Computed values

r2SCAN gives NaLiTiTeO$_{6}$ (space group #146) an enthalpy of formation of -2.21 eV per atom.
RPA@r²SCAN predicts that RuRhAl$_{4}$ (space group #65) has an enthalpy of formation of -0.70 eV per atom.
PBEsol gives ordered W$_{2.5}$Mo$_{0.5}$Ni (space group #115) an enthalpy of formation of 0.10 eV per atom.
PBEsol predicts that SiW2AlC2 (space group P63/mmc) has an enthalpy of formation of 0.14 eV per atom.
PBEsol predicts that TiIr$_{2}$B$_{4}$ (space group #71) has an enthalpy of formation of -0.54 eV per atom.
BLYP predicts that Pd$_{2}$InTe (space group #187) has an enthalpy of formation of -0.37 eV per atom.
r2SCAN predicts that BaMg$_{6}$Ag$_{4}$ (space group #187) has an enthalpy of formation of -0.17 eV per atom.
rSCAN gives MgSnS$_{2}$ (space group #25) (remark: doubtful: it includes the strain energy of another functional's geometry) an enthalpy of formation of -0.96 eV per atom.
SevenNet-0 (machine-learned potential) gives PdNiInSn (space group #99) an enthalpy of formation of -0.21 eV per atom.
r2SCAN predicts that ZrTaCSn (space group #156) (P3m1 ordering, 17% unlike pairs) has an enthalpy of formation of -0.65 eV per atom.
r2SCAN gives Zn$_{5}$HgSe$_{3}$Te$_{3}$ (space group #156) (remark: doubtful: it includes the strain energy of another functional's geometry) an enthalpy of formation of -0.58 eV per atom.
rMS-RPBEl predicts that CaCu$_{3}$Si$_{2}$ (space group #191) has an enthalpy of formation of -0.18 eV per atom.